DFT results

Formula & Space group & System & Theory & Remark & Result \\
\hline
Ca3TaO6 & C2/m & +1.5% biaxial strain in the (100) plane & DFT-PBEsol & - & DOS near E_F (about ±0.2 eV) 0.956 states/eV per atom; strain energy E_s 3.472 meV per atom; mean in-plane stress σ_∥ (positive = tensile) 2.900 GPa \\
orthorhombic CaAg2GeO4 & I222, #23 & - & DFT (LDA) & - & DOS near E_F (about ±0.2 eV) 0.074 states/eV per atom \\
Cr2B & I4/mcm & -1% uniaxial strain along [001] & DFT-HSE06 & - & DOS near E_F (about ±0.2 eV) 0.371 states/eV per atom; strain energy E_s 1.196 meV per atom; tension-positive uniaxial stress -4.610 GPa \\
FeRhNi4 & Amm2 & +1% biaxial strain in the (001) plane & DFT-PBEsol & - & DOS near E_F (about ±0.2 eV) 1.006 states/eV per atom; spin polarization around the Fermi energy -53.22 %; maximum spin magnetic moment on a single atom 2.818 μ_B; strain energy E_s 2.500 meV per atom; mean in-plane stress σ_∥ (positive = tensile) 3.769 GPa \\
tetragonal Y2NBi & P4/nmm, #129 & +6.75% [100]/[001] shear strain & DFT-PBEsol & - & DOS near E_F (about ±0.2 eV) 0.112 states/eV per atom; strain energy E_s 6.774 meV per atom; shear stress 1.397 GPa \\
tetragonal PbGa2 & I4/mmm, #139 & - & r2SCAN+SOC & doubtful: it relaxed to a cell whose proportions differ from the given one's by over 8% & DOS near E_F (about ±0.2 eV) 0.443 states/eV per atom; mean carrier speed at the Fermi energy 10.16 10⁵ m/s \\
beta-Hf & - & - & DFT-PBEsol & - & DOS near E_F (about ±0.2 eV) 1.784 states/eV per atom; mean carrier speed at the Fermi energy 4.172 10⁵ m/s \\
orthorhombic Hf2MoC2N & Imm2, #44 & - & DFT-PBEsol & - & DOS near E_F (about ±0.2 eV) 0.364 states/eV per atom \\